Calculated properties

* α-tantalum, ε_[111] = -1.2%, uniaxial: r2SCAN+SOC resistivity–mean free path product in the basal plane 4.338 10⁻¹⁶ Ω m², ρλ product along [001] 4.355 10⁻¹⁶ Ω m², E_strained − E_unstrained 1.680 meV atom⁻¹, uniaxial stress (tension positive) -2.310 GPa